Computed values

Compound; Symmetry; System; Functional; Calculated VBM–CBM gap [eV]
BaInAlTe4; P4/nbm; start: r²SCAN; GW (G0W0@r2SCAN); 2.3